Compound	Symmetry	System	Functional	Work function [eV]
Ga₆PtK	P4/mmm	(111) face	r²SCAN+rVV10	3.2
CsHf2PTe2	P-3m1	(01-12) surface	r²SCAN+rVV10	2.8
SnBaSb₂	I4/mcm	(110) face	r²SCAN+rVV10	2.5
RuNiW₂	P4/mmm	(212) face, no spin	r²SCAN	4.7
CoMn₃As₃	Pnma	(012) face	r²SCAN	4.3
Ru₂Tm₃Ge₃	Cmcm	(010) face	r²SCAN	3.1
CaNiGe	P21/c	(20-1) surface, no spin	r²SCAN	3.0
Fe3Co	P4/mmm	(111) surface	r²SCAN	4.9
Nb6Tc7Al	R-3	(11-20) surface	r²SCAN	4.2
Fe₄SiBi₂	I4/mcm	(110) face	r²SCAN	4.3
Ti6Ru6OsAl	C2/m	(331) surface	r²SCAN	3.9
Bi₂HgTa₄	I4/mmm	(001) face	r²SCAN	4.4